According to DFT (r2SCAN), the recoil ejection of Cu from the surface of initially bare Cu(111), then modified (added O: 1.5 per nm²) (kick along the outward normal to the Cu atom, which has 9 Cu-Cu and 1 Cu-O bonds to the surface and lies 1.09 Å below the highest atom, 0.66 nm² cell at 0 K) has a mean length of its Cu-Cu bonds to the surface (before the kick) of 2.56 Å, a length of its Cu-O bond to the surface (before the kick) of 1.88 Å, a Bader charge of the kicked Cu (before the kick) of 0.24 e, a mean Bader charge of the Cu bonded to it (before the kick) of 0.06 e and a mean Bader charge of the O bonded to it (before the kick) of -0.99 e.